Computed values

compound, space group, functional, result, measured
Ca17Mg11Al, Cm, r2SCAN meta-GGA, magnetisation μ0M 0.003 T; electron spin polarisation at εF 0.0 %, -
La2Au9Zn3, C222, r2SCAN meta-GGA, DOS at EF 0.35 per eV per atom, -
NaLi2RhF6, R3, r2SCAN meta-GGA, electron band mass 15.00 m₀, -
ErHg, Pm-3m, r2SCAN meta-GGA, real permittivity ε′ at 633 nm 1.4; Im(ε) at 633 nm 16, -
Ca3Mn2N4, Pnna, r2SCAN meta-GGA, manganese 3d occupation number per atom 5.4; occupied Mn 3d band centre relative to the VBM -3.15 eV; nitrogen 2p occupation number per atom 4.5; occupied N 2p band centre relative to the VBM -3.91 eV, -
Cs2RbO, C2/m, r²SCAN+rVV10, electric field gradient (EFG) Vzz at cesium nuclei 13.2 ×10²¹ V/m²; EFG asymmetry (Cs) 0.26; magnitude of the Cs quadrupole coupling constant 1.10 MHz; max. NQR freq. (Cs) 0.233 MHz; electric field gradient (EFG) Vzz at rubidium nuclei 9.39 ×10²¹ V/m²; EFG asymmetry (Rb) 0.22, -
ScNbRu2, Fm-3m, r2SCAN meta-GGA, imaginary part of the dielectric constant due to interband transitions at 3 eV 24; imaginary part of the dielectric constant due to interband transitions at 5 eV 14, -
Cs2Co(SO4)2·6H2O Tutton's salt, -, r²SCAN+U shifted to the HSE06 gap, 589 nm refractive index along an indicatrix axis inclined at 34° to a 1.53; refractive index along the b axis at 589 nm 1.54; refractive index n for 589 nm light polarised at 17° to the c axis 1.54, "refractive index 1.5057 (Tutton's salt, at 589 nm, least principal value)"